Simulation summary

When the reaction [C3H4F3S]* + Hf(NMe2)4 → NMe2* + [C3H4F3S]Hf(NMe2)3 (Hf(NMe2)4 = tetrakis(dimethylamido)hafnium) at a full inhibitor layer of CF3C2H4SH (bound by CF3C2H4SH + OH* → C3H4SF3* + H2O; 3.3 per nm²) on amorphous HfO2 with 6.7 OH/nm² (lateral cell area: 1.19 nm²) is calculated with HSE06-D3(BJ)//r²SCAN+rVV10 (remark: not checked against measurements; from a constrained structure, not a true saddle; one patch of a glass that a learned potential made), the transition-state energy relative to the separated reactants is 0.99 eV and the ΔE‡ (from the adsorbed state) is 1.80 eV. When the reaction MoF6 → MoF5* + F* at a full inhibitor layer of butanal (bound by butanal → C4H7O* + ½ H2; 4.0 per nm²), less one molecule per cell, on clean W(110) (lateral cell area: 1.48 nm²) is calculated with rev-vdW-DF2//r²SCAN+rVV10 (remark: not checked against measurements), the transition-state energy relative to the separated reactants is -2.54 eV, the ΔE‡ (from the adsorbed state) is 0.01 eV, the change in transition-state energy on inhibition, inhibited minus uninhibited, most favourable site on each surface is 0.07 eV and the energy change of reaction from isolated reactants to adsorbed products is -2.65 eV. When the reaction Mo(CO)6 → Mo(CO)5* + CO* at a full inhibitor layer of pyrrole (bound by pyrrole → C4H4N* + ½ H2; 3.9 per nm²) on bare TiN(100) surface (lateral cell area: 1.78 nm²) is calculated with r²SCAN+rVV10 (remark: not checked against measurements; from a constrained structure, not a true saddle; the inhibitors move aside, over an unknown barrier), the transition-state energy relative to the separated reactants is 1.63 eV, the ΔE‡ (from the adsorbed state) is 2.30 eV and the change in transition-state energy on inhibition, inhibited minus uninhibited, most favourable site on each surface is 2.71 eV. When the reaction [C6H5N]H* + Hf(NMe2)4 → [C6H5N]Hf(NMe2)3* + HNMe2 (Hf(NMe2)4 = tetrakis(dimethylamido)hafnium) at a full inhibitor layer of aniline (bound by aniline → C6H6N* + ½ H2; 4.0 per nm²) on (2×2)-O/Ru(0001) with 1/4 ML of O at hcp sites (lateral cell area: 1.76 nm²) is calculated with r²SCAN+rVV10 (remark: not checked against measurements; from a constrained structure, not a true saddle), the transition-state energy relative to the separated reactants is 3.47 eV and the ΔE‡ (from the adsorbed state) is 4.19 eV.